Na3Bi (P-3c1), (10-11) surface, 10.3 Å film by HSE06 → E_vac − E_VBM 3.48 eV